{"compound": "Ru(0001) with 6.0 Cl per nm² on its terrace", "system": "etch step *RuO + *Cl → RuOCl(g) (the Ru is an adatom, and takes Cl from the terrace), 1.01 nm² cell", "method": "r2SCAN+rVV10", "remark": "other bonds change too", "Ru-Cl separation at the saddle point (bond formed in the reaction) [Å]": 2.71, "Ru–Cl separation at the saddle point (shortest of 3 bonds broken in the reaction) [Å]": 2.45, "length of the longest of 3 scissile Ru-Cl bonds in the transition-state geometry [Å]": 2.90, "minimum possible magnitude of the TS imaginary frequency [cm^-1]": 17}